Computed values

According to RPBE//rev-vdW-DF2, the loss of one Cl atom from adsorbed RuCl(CO) to the Ru(0001) surface, leaving Ru(CO)* and Cl* (remark: this method puts whole depositions too far uphill) has a reaction energy (each species adsorbed separately) of 0.20 eV.